First-principles data

Pb2SnF6 [P2/c]; r2SCAN+rVV10; static εr: 28
MgPdPb [F-43m]; r²SCAN; optical transmission window width above the lowest-energy plasmon: 0.00 eV; hyperbolic bandwidth: 0.00 eV; chroma: 42; L*: 84; a* (+ red, − green): 10; b* color value (+ yellow, − blue): 40
ThSi2 [P6/mmm]; r2SCAN+rVV10; net spin moment: 0.0 μ_B/atom
Li9NS3 [Pm-3m]; r²SCAN; CBM effective mass: 0.39 m₀
TlSbF6 [R-3m]; the Bethe-Salpeter equation (on r2SCAN's bands); S1 exciton binding energy (BSE): 1.528 eV; energy separation from S1 to the first bright excitonic state: 0.000 meV; total oscillator strength density of the lowest-lying bright exciton: 1.78 per nm³; exciton singlet–triplet splitting: 487.0 meV
(NO2)BrF6 [C2/m]; HSE06; calculated smallest valence-to-conduction band separation at the same k-point: 4.03 eV
La2CI [P63/mmc]; r²SCAN; r2SCAN electron-phonon resistivity at 300 K in the lowest-resistivity direction: 54.03 μΩ·cm; resistivity anisotropy ρ_max/ρ_min (r2SCAN): 38.59; phonon contribution to the resistivity at 77 K (Ziman formula, r2SCAN meta-GGA): 12.54 μΩ·cm; r2SCAN phonon-limited TCR at 300 K: 0.37 % per K; electron transport lifetime τtr at 300 K (Drude model, r2SCAN): 7.7 fs; plasma energy ħω_p (r2SCAN): 2.81 eV
Ca2SnPBr5 [P3m1]; r2SCAN+rVV10; E_form: -1.6 eV per atom
W2ReOs4SiB2 [P4/mbm]; r²SCAN; E_form: -0.2 eV per atom
KNa2Ag2Cl5 [I4/mmm]; PBEsol; net spin moment: 0.0 μ_B/atom
Hf7Sn3B8 [P-6m2]; r²SCAN; net spin moment: 0.0 μ_B/atom
Pd2HgPb [Fm-3m]; r²SCAN; net spin moment: 0.0 μ_B/atom